Calculated properties

CdZnSn2O6 (space group R3) (+1.5% biaxial strain in the (10-10) plane) was studied in DFT (LDA), where its electron band mass equals 0.18 mₑ.

Pd6Ge2Si (space group P-62m) (+2.4% biaxial strain in the (0001) plane) was studied in DFT (PBE), where its strain component in the direction normal to (0001) equals -4.067 %.